First-principles data

Compound & Space group & Method & Remark & Result \\
\hline
AgCd2InS4 & I-42m & r2SCAN+D3(BJ)-ATM & doubtful & average high-frequency dielectric constant 5.980; orientationally averaged refractive index in the long-wavelength limit 2.445 \\
Pd3Al & I4/mcm, tetragonal & r2SCAN+SOC & - & theoretical bandgap energy 0.0 eV \\